Calculated properties

gaseous CrS, name: chromium monosulfide | binary-encounter-Bethe (BEB) theory on Hartree-Fock orbitals with an ωB97M-V threshold (remark: not checked against measurements; its ionization threshold is unsure; spin-contaminated) | electron-impact total ionization cross section (TICS) at 8 eV: 0.0768 Å² | electron-impact total ionization cross section (TICS) at 10 eV: 0.612 Å² | electron-impact total ionization cross section (TICS) at 12 eV: 1.44 Å² | electron-impact total ionization cross section (TICS) at 15 eV: 2.85 Å²
As-doped γ-InSe (space group R3m), 3.12% As on the Se sublattice, 5.3×10²⁰ cm⁻³, bulk layered crystal, periodic array of neutral dopants, site beside 3 In (in its layer's lower half, along z), at the undoped r2SCAN+rVV10 lattice, site symmetry 3m, no spin-orbit coupling | TASK on r2SCAN+rVV10 geometries (remark: the same calculation in HSE06 missed its lab check; another form is close in energy, and other methods may prefer it; the mass is rough, as the band is strongly mixed) | hole conductivity effective mass: 0.594 m₀ | Drude plasma frequency: 1.11 eV
oxygen at a Σ5 coincidence-site-lattice symmetric tilt boundary in fcc Al, (210) plane and [001] tilt axis, interstitial, 1.12 solute atoms per nm² | PBEsol + Landauer transport (remark: the same calculation in r2SCAN missed its lab check on pure metals' clean boundaries; may not be converged) | added area-specific resistance vs. the undoped boundary: 0.056 fΩ m² | Sharvin-corrected specific resistance: 0.442 fΩ m² | electron reflection coefficient R (mean): 39.8 % | ballistic Landauer conductance per unit area: 0.8995 ×10¹⁵ S/m²
zinc(II) selenide, Sn_Zn, charge +2 | r2SCAN | Se Bader charge (mean of 4 atoms, 2.6 Å from defect centre): -0.72 e | Zn Bader charge (mean of 11 atoms, 4.1 Å from defect centre): 0.80 e
amorphous InGaZnO_x (In/Ga/Zn molar ratio 2/1/3), Ga atom (bonded to 4 O; 2.58 Å from the defect) at interstitial H (charge +1; as a hydroxyl; nearest metals In at 2.6 Å, Ga at 2.6 Å, In at 2.7 Å, In at 3.1 Å and In at 3.2 Å) | r2SCAN (remark: such values missed their lab check; a learned potential made the glass; includes a lasting rearrangement of the glass) | nuclear quadrupole coupling constant C_Q of ⁷¹Ga: 8.2 MHz | ηQ: 0.74
pre-reaction complex of the gas-phase ligand exchange Ti(CH₃)Cl₃ + AlH(CH₃)₂ → TiH(CH₃)Cl₂ + Al(CH₃)₂Cl, singlet | ωB97X-D3(BJ) | r_Al–Cl (bond formed during the reaction): 3.83 Å | Al–Cl Mayer BO (bond made in the reaction): 0.00
aqueous conversion of [Cu(C9H6NO)(H2O)4]⁺ (octahedral, doublet, ligand bound by 1 phenolic O and 1 ring N) to [Cu(C9H6NO)(H2O)2]⁺ (square planar, doublet, ligand bound by 1 phenolic O and 1 ring N), balanced by liquid water; ligand, in any protonation state: 8-hydroxyquinolinate | ωB97M-V/SMD//B3LYP-D4 with no outer waters (remark: not checked against measurements) | change in standard Gibbs free energy at 25 °C: 5.8 kJ mol⁻¹
HfSiO4 (I41/amd), F on O's site next to Y on Hf's site, charge -1, spin 1/2, about Cs symmetry, nucleus: Si with 3 O at 1.63 to 1.64 Å and 1 F at 1.95 Å, with the most spin | r2SCAN on HSE06 geometries (remark: this charge is never the stable one; the isotropic part lacks core polarization) | ²⁹Si isotropic hf coupling (Axx + Ayy + Azz)/3: -631 MHz | ²⁹Si anisotropic hyperfine parameter b (with A∥ = a + 2b): -39.3 MHz